DFT results

[r²SCAN] LaCo2As2 (P4/nmm): imaginary part of the dielectric constant due to interband transitions at 3 eV = 11, imaginary part of the dielectric constant due to interband transitions at 5 eV = 9.8
[r²SCAN] CrThB4 (Pbam, No. 55): Th 6d PDOS per atom integrated over occupied states = 2.5, mean energy of the filled thorium 6d states measured from the Fermi level = -4.13 eV, Th 5f PDOS per atom integrated over occupied states = 0.6, mean energy of the filled thorium 5f states measured from the Fermi level = -2.56 eV, Cr 3d PDOS per atom integrated over occupied states = 4.9, mean energy of the filled chromium 3d states measured from the Fermi level = -2.31 eV
[r²SCAN+rVV10] Ga2TeS2 (Cc, No. 9): electron effective mass at 12° from the normal to the ab plane = 0.25 m₀, electron effective mass along [010] = 0.32 m₀, effective mass m_n* for electrons 12° away from the a axis = 0.39 m₀
[r²SCAN + SOC] Sr3Te2O9 (P63/mmc, No. 194): magnitude of the valence-band spin splitting = 0.00 meV, valence-band spin-splitting strength α_v = 0.00 eV Å, conduction-electron spin splitting = 0.00 meV, CB spin-splitting coefficient α = 0.00 eV Å
[r²SCAN+U] FeKPO4 (P21/c, No. 14): O 2p PDOS per atom integrated over occupied states = 5.1, O 2p-band center vs. VBM (occupied states) = -4.27 eV
[r²SCAN] Ir2CrMg (P4/mmm, No. 123): logarithmic volume derivative of the magnetic moment = 0.80, inverse volume compressibility = 192 GPa
[r²SCAN] NaAgV2O4F4 (P2/c): mean atoms-in-molecules (AIM) basin volume for Na = 8.2 Å3, mean atoms-in-molecules (AIM) basin volume for Ag = 16.5 Å3, mean atoms-in-molecules (AIM) basin volume for V = 6.5 Å3, mean atoms-in-molecules (AIM) basin volume for O = 13.2 Å3, mean atoms-in-molecules (AIM) basin volume for F = 14.3 Å3
[r²SCAN] Cu3FeS8 (R-3): minimum S–S interatomic distance = 2.01 angstrom, minimum iron–sulfur bond distance d_min = 2.30 angstrom, minimum copper–sulfur bond distance d_min = 2.40 angstrom